Simulation summary

ScVO₄ (space group Cmcm), temp. 600 K by DFT (r2SCAN) => cubic forces at classical thermal displacements percent of harmonic 20, four phonon percent of heat carrying phonons scattering 14, tunnelling percent of conductivity 10
CaZn₂WN₄ (space group Pmn2₁), temp. 600 K by DFT (r2SCAN) => cubic forces at classical thermal displacements percent of harmonic 22, four phonon percent of heat carrying phonons scattering 12, tunnelling percent of conductivity 9
Ba₃OTe₂ (space group Pnma), temp. 600 K by r2SCAN+rVV10 => cubic forces at classical thermal displacements percent of harmonic 27, four phonon percent of heat carrying phonons scattering 13, tunnelling percent of conductivity 25
Pd₂In (space group Pnma), temp. 300 K by DFT (r2SCAN) => cubic forces at classical thermal displacements percent of harmonic 22, four phonon percent of heat carrying phonons scattering 10, tunnelling percent of conductivity 15
M'-type TbTaO₄, temp. 300 K by DFT (r2SCAN) => cubic forces at classical thermal displacements percent of harmonic 14, four phonon percent of heat carrying phonons scattering 4, tunnelling percent of conductivity 4
HfTe5 (space group Cmcm), at 300 K by r2SCAN+rVV10 => cubic forces at classical thermal displacements percent of harmonic 19, four phonon percent of heat carrying phonons scattering 10, tunnelling percent of conductivity 3
KYCu2O4 (space group P4/mmm), at 300 K by DFT (r2SCAN) => cubic forces at classical thermal displacements percent of harmonic 19, four phonon percent of heat carrying phonons scattering 8, tunnelling percent of conductivity 3
GdCrTeO₆ (space group P3̄1c), temp. 600 K by r2SCAN+U => cubic forces at classical thermal displacements percent of harmonic 19, four phonon percent of heat carrying phonons scattering 8, tunnelling percent of conductivity 8
Rb₂CoSe₂ (space group Ibam), temp. 300 K by r2SCAN+rVV10 => cubic forces at classical thermal displacements percent of harmonic 27, four phonon percent of heat carrying phonons scattering 11, tunnelling percent of conductivity 10
zinc-blende InN, temp. 600 K by DFT (r2SCAN) => cubic forces at classical thermal displacements percent of harmonic 25, four phonon percent of heat carrying phonons scattering 18, tunnelling percent of conductivity 1
Gd₃YO₆ (space group R3̄), temp. 300 K by DFT (r2SCAN) => cubic forces at classical thermal displacements percent of harmonic 14, four phonon percent of heat carrying phonons scattering 3, tunnelling percent of conductivity 4
W₃MoS₈ (space group P6̄m2), temp. 600 K by r2SCAN+rVV10 => cubic forces at classical thermal displacements percent of harmonic 17, four phonon percent of heat carrying phonons scattering 9, tunnelling percent of conductivity 0.00
CaNi₂O₄ (space group P2/c), temp. 600 K by r2SCAN+U => cubic forces at classical thermal displacements percent of harmonic 21, four phonon percent of heat carrying phonons scattering 8, tunnelling percent of conductivity 23
GaCrTeO₆ (space group P4₂nm), temp. 300 K by r2SCAN+U => cubic forces at classical thermal displacements percent of harmonic 12, four phonon percent of heat carrying phonons scattering 3, tunnelling percent of conductivity 1
Mg₃Cr₂Si₃O₁₂ garnet, temp. 300 K by r2SCAN+U => cubic forces at classical thermal displacements percent of harmonic 13, four phonon percent of heat carrying phonons scattering 10, tunnelling percent of conductivity 60
Sc2O2Se (space group P63/mmc), at 600 K by DFT (r2SCAN) => cubic forces at classical thermal displacements percent of harmonic 20, four phonon percent of heat carrying phonons scattering 8, tunnelling percent of conductivity 6
Na₂ZrSe₃ (space group C2/m), temp. 300 K by DFT (r2SCAN) => cubic forces at classical thermal displacements percent of harmonic 21, four phonon percent of heat carrying phonons scattering 11, tunnelling percent of conductivity 16
GaP, temp. 300 K by DFT (r2SCAN) => cubic forces at classical thermal displacements percent of harmonic 15, four phonon percent of heat carrying phonons scattering 15, tunnelling percent of conductivity 0.00
SrFeTeO₆ (space group C2), temp. 300 K by r2SCAN+U => cubic forces at classical thermal displacements percent of harmonic 15, four phonon percent of heat carrying phonons scattering 5, tunnelling percent of conductivity 3
CsLuSe₂ (space group R3̄m), temp. 300 K by r2SCAN+rVV10 => cubic forces at classical thermal displacements percent of harmonic 21, four phonon percent of heat carrying phonons scattering 12, tunnelling percent of conductivity 2
RuO2 (space group P42/mnm), at 300 K by DFT (r2SCAN) => cubic forces at classical thermal displacements percent of harmonic 14, four phonon percent of heat carrying phonons scattering 3, tunnelling percent of conductivity 0.00
BaNd₂CoS₅ (space group I4/mcm), temp. 600 K by DFT (r2SCAN) => cubic forces at classical thermal displacements percent of harmonic 26, four phonon percent of heat carrying phonons scattering 14, tunnelling percent of conductivity 31
Sr₃In(BO₃)₃ (space group R3̄), temp. 600 K by DFT (r2SCAN) => cubic forces at classical thermal displacements percent of harmonic 19, four phonon percent of heat carrying phonons scattering 21, tunnelling percent of conductivity 48
wurtzite-stannite Ag₂ZnSiS₄, temp. 300 K by DFT (r2SCAN) => cubic forces at classical thermal displacements percent of harmonic 21, four phonon percent of heat carrying phonons scattering 28, tunnelling percent of conductivity 14
NiCo₅O₁₂ (space group P1̄), temp. 300 K by r2SCAN+U+rVV10 => cubic forces at classical thermal displacements percent of harmonic 12, four phonon percent of heat carrying phonons scattering 5
MgCdZn₂Se₄ (space group I4̄2m), temp. 300 K by r2SCAN+rVV10 => cubic forces at classical thermal displacements percent of harmonic 22, four phonon percent of heat carrying phonons scattering 17, tunnelling percent of conductivity 2
Ca₂Cr₃O₈ (space group P1̄), temp. 600 K by r2SCAN+U => cubic forces at classical thermal displacements percent of harmonic 21, four phonon percent of heat carrying phonons scattering 7, tunnelling percent of conductivity 13
Gd₂HfO₅ (space group Pnma), temp. 300 K by DFT (r2SCAN) => cubic forces at classical thermal displacements percent of harmonic 15, four phonon percent of heat carrying phonons scattering 3, tunnelling percent of conductivity 8
α-Co₂P₂O₇, temp. 300 K by r2SCAN+U => cubic forces at classical thermal displacements percent of harmonic 13, four phonon percent of heat carrying phonons scattering 9, tunnelling percent of conductivity 17
Ho₃CuSiS₇ (space group P6₃), temp. 300 K by DFT (r2SCAN) => cubic forces at classical thermal displacements percent of harmonic 16, four phonon percent of heat carrying phonons scattering 8, tunnelling percent of conductivity 10
CoRhAsO₆ (space group P3̄1c), temp. 300 K by r2SCAN+U => cubic forces at classical thermal displacements percent of harmonic 12, four phonon percent of heat carrying phonons scattering 4, tunnelling percent of conductivity 2
BaCo₂(PO₄)₂ (space group R3̄), temp. 300 K by r2SCAN+U => cubic forces at classical thermal displacements percent of harmonic 14, four phonon percent of heat carrying phonons scattering 9, tunnelling percent of conductivity 7